1. Be in P63/mmc, hexagonal, +1.6% biaxial strain in the (0001) plane: DFT (PBEsol) near-Fermi-level density of states (DOS, window half-width ≈ 0.2 eV) 0.070 states/eV per atom, half-trace of the in-plane stress tensor (compression negative) 5.154 GPa